When Cu3Ag (#166) is calculated with r2SCAN, the formation enthalpy is 0.11 eV per atom. When TaNb5Ru2 (I4/mmm) is calculated with r2SCAN, the formation enthalpy is -0.23 eV per atom. We ran r2SCAN on LaPd2Au (P4/mmm) and found that its formation enthalpy is -0.74 eV per atom. We ran r2SCAN+rVV10 on trichloroethane (#62) and found that its formation enthalpy is -0.31 eV per atom. When K3Hg4F12 (#204) is calculated with r2SCAN, the formation enthalpy is -2.00 eV per atom. We ran r2SCAN on FeAl6Ge2 (#189) and found that its formation enthalpy is -0.02 eV per atom. When AgScS2 (#166) is calculated with r2SCAN, the formation enthalpy is -1.41 eV per atom. When TlBi2CuS4 (Cmcm) is calculated with r2SCAN+rVV10, the formation enthalpy is -0.42 eV per atom. We ran r2SCAN on Sc3NiZn (#63) and found that its formation enthalpy is -0.31 eV per atom. We ran r2SCAN on Sr2Ir4SnSb3 (#115) and found that its formation enthalpy is -0.58 eV per atom. We ran r2SCAN on MgPd4Ag (C2/m) and found that its formation enthalpy is -0.26 eV per atom. When K2CaV2O7 (#2) is calculated with r2SCAN, the formation enthalpy is -2.75 eV per atom. We ran r2SCAN+rVV10 on RbCaNpCl6 (P-31c) and found that its formation enthalpy is -2.53 eV per atom. We ran r2SCAN on CrRu2Ir (#123) and found that its formation enthalpy is -0.04 eV per atom. When HfMoO4 (#12) is calculated with r2SCAN+U, the formation enthalpy is -2.92 eV per atom. When CsRb2LaBr6 (#14) is calculated with r2SCAN+rVV10, the formation enthalpy is -2.11 eV per atom. We ran r2SCAN+rVV10 on HfI4 (C2/c) and found that its formation enthalpy is -1.02 eV per atom. In experiments on HfI4 (C2/c), the formation enthalpy is -493.7 kJ/mol (298.15 K). We ran r2SCAN on Ca2ScAg3 (#123) and found that its formation enthalpy is -0.26 eV per atom. We ran r2SCAN+rVV10 on TbInSnCl6 (#149) and found that its formation enthalpy is -1.79 eV per atom. We ran r2SCAN+rVV10 on Sc3In3UTe8 (#166) and found that its formation enthalpy is -0.97 eV per atom. We ran r2SCAN on Ta2Ru5ZnB2 (#127) and found that its formation enthalpy is -0.50 eV per atom. We ran r2SCAN on Y8Ni2S (#12) and found that its formation enthalpy is -0.53 eV per atom. When K3IrF6 (P21/c) is calculated with r2SCAN, the formation enthalpy is -2.52 eV per atom. We ran r2SCAN+U on LiCeSnBr6 (#163) and found that its formation enthalpy is -1.62 eV per atom. We ran r2SCAN+rVV10 on SrLa4Te5 (#12) and found that its formation enthalpy is -1.86 eV per atom. When Fe2Pt (#12) is calculated with r2SCAN, the formation enthalpy is -0.20 eV per atom. We ran r2SCAN+rVV10 on BaLa3Se4 (P63/mmc) and found that its formation enthalpy is -2.28 eV per atom. We ran r2SCAN on Au7Zn2Al2 (#44) and found that its formation enthalpy is -0.23 eV per atom. When ZrNiPdSn (#216) is calculated with r2SCAN, the formation enthalpy is -0.59 eV per atom. When Ba6As3N (#148) is calculated with r2SCAN+rVV10, the formation enthalpy is -1.12 eV per atom. When Pd8CuAl2 (#12) is calculated with r2SCAN, the formation enthalpy is -0.48 eV per atom. When lithium niobate (#14) is calculated with r2SCAN, the formation enthalpy is -2.77 eV per atom. Experiment gives LiNbO3 (hexagonal, R3c) a formation enthalpy of -1365.2 kJ/mol (298 K).